Computed values

Formula, Symmetry, Method, Absorption of a small sphere in water (400 to 700 nm) [μm²/μm³], Absorption of a small sphere in water (700 to 1350 nm) [μm²/μm³]
ordered Ca3Mg0.5Zn0.5, I4/mmm, DFT-r2SCAN, 57, 4.8
MgAl2, I41/amd, DFT-r2SCAN, 4.0, 1.4